Computed values

| Crystal | Space group | Case | Method | Bond length r(H–N) in the defect centre [angstrom] | H···N distance to the nearest acceptor faced by the defect's H nearest to N [angstrom] | Length of the shortest H–B bond at the defect center [angstrom] | Total spin moment m_spin [μ_B] |
|---|---|---|---|---|---|---|---|
| BN | F-43m | interstitial H next to interstitial H, charge 0, C3v symmetry | r2SCAN | 0.987 | 2.035 | 1.090 | 0 |